{"formula": "ReO3-type WO3", "case": "Ta_W defect, 25% Ta substitution", "xc": "DFT (PBEsol)", "calculated largest spacing between adjacent energy levels near the Fermi level [eV]": 1.146, "calculated E_gap (HOMO-LUMO) [eV]": 0.000, "experiment": "WO3 (P21/c): band gap = 2.6 eV (n-type)"}
{"formula": "Ga6As3PSb2", "sg": "#1", "xc": "PET-OMat-S (machine-learned potential)", "E_f [eV per atom]": -0.26}